Computed values

Formula; Space group; Functional; Result
Sc3Pd2Zn3; P-62m; DFT (PBEsol); lowest optical-branch frequency at the BZ center (negative for an imaginary mode) 52.54 cm^-1
SnPd₄BaP₂; P4/mmm; TASK; electronic DOS in a window of about ±0.4 eV centered on the Fermi energy 0.503 states/eV per atom